When LaRu (Pm-3m) (constrained to the YRu lattice) is calculated with r2SCAN, the average distance from each atom to its closest neighbor is 2.938 Å and the avg. NN distance at the La site (8 neighbors) is 2.938 Å.

When CoRh2In (Fm-3m) is calculated with PBEsol+DMFT, the calculated band gap is 0.0 eV.

We ran r2SCAN on Mo6B3C (Amm2) and found that its volume per atom is 11 Å³/atom.

We ran PBEsol on Mo2RuNi (I4/mmm) and found that its volume per atom is 14 Å³/atom.

We ran HSEsol+SOC on SrPbCu2O2Se2 (P3m1) and found that its DOS within ~0.2 eV of EF is 0.503 states/eV per atom.

We ran PBEsol on HfSn2SiO8 (I-4m2) and found that its lattice parameter a is 6.721 Å, its unit-cell edge length c is 6.355 Å, its D_calc is 6.617 g cm⁻³ and its average distance from each atom to its closest neighbor is 1.842 Å.

We ran r2SCAN on HfCoNiSi2 (I-4m2) and found that its lattice parameter a is 3.734 Å, its unit-cell edge length c is 9.558 Å, its D_calc is 8.778 g cm⁻³ and its average distance from each atom to its closest neighbor is 2.366 Å.

When InBi (P4/nmm) is calculated with RPA@r2SCAN, the ΔEf is 0.0 eV atom⁻¹.

We ran r2SCAN on As2Te2Se (Immm) and found that its volume per atom is 27 Å³/atom.

When PtCd3 (Pmmm) is calculated with r2SCAN, the λe-ph is 0.375 and the electron mean free path λ (300 K) is 14.13 nm.

When La3H3I2ClBr3 (Cm) is calculated with rVV10, the volume per atom is 27 Å³/atom.

We ran r2SCAN+D3(BJ) on Zn3ScAlS6 (R3m) (remark: without LO-TO splitting) and found that its maximum zone-center phonon frequency (no LO-TO splitting) is 446 cm-1.

When MgZn3S4 (P-4m2) is calculated with G0W0+BSE, the n(589 nm) with excitonic effects is 2.352.

We ran AM05 on AgZn2 (P-3m1) and found that its lowest zone-centre optic mode frequency (negative when imaginary) is 80.48 cm-1.

We ran SevenNet-l3i5 (machine-learned potential) on Lu2Al2GaN5 (R-3m) and found that its bulk elastic modulus is 210 GPa.

We ran rVV10 on Zr3S5Te (P3m1) (uniaxial strain ε = -1.5% along [11-20]) and found that its lowest zone-centre optic mode frequency (negative when imaginary) is 21.78 cm-1.

When Zr6BSi2 (P-62m) is calculated with BLYP, the DOS within ~0.2 eV of EF is 0.861 states/eV per atom.

When Mg2In2O5 (R3m) (+3% uniaxial strain along [0001]) is calculated with PBEsol, the total energy per atom referenced to zero strain is 5.772 meV/atom and the σ (uniaxial, tension positive) is 4.784 GPa.

When CuC2N3 (Cmcm) (+2% biaxial strain in (001), no Poisson relaxation) is calculated with r2SCAN+D3(BJ), the total energy per atom referenced to zero strain is 1.035 meV/atom and the ⟨σ∥⟩ (tension positive) is 0.603 GPa.

When SrNiSi (P4/nmm) ((001)-plane biaxial strain: +0.5%) is calculated with CHGNet 0.3.0 (machine-learned potential) (remark: doubtful: it relaxed to a cell whose proportions differ from the given one's by over 8%), the volume per atom is 23 Å³/atom.

We ran LDA on Ga2CS (I-42d) ((100)-plane biaxial strain: -3.6%) and found that its volume per atom is 15 Å³/atom.

We ran r2SCAN on AgNi2VS4 (P-42m) (+1.2% uniaxial strain along [110]) (remark: without LO-TO splitting) and found that its maximum zone-center phonon frequency (no LO-TO splitting) is 443 cm-1.

We ran HSE06@PBE on AlPSe4 (I-4) and found that its calculated band gap is 2.0 eV.

When MgRuPdIn (F-43m) is calculated with optB88-vdW, the calculated band gap is 0.0 eV.